Simulation summary

hybrid DFT (HSE06) predicts that MgAsP (I212121) (1 + 1 superlattice) has an average distance d_avg from P to the 4 nearest atoms of 2.451 Å.